Calculated properties

Calculations on gadolinium palladium nickel boride (Gd3Pd2Ni11B2) (Cmmm, no. 65) with PBE+U yield a cell parameter a of 5.140 angstrom, a lattice parameter b of 8.628 angstrom and a cell length c of 11.03 angstrom.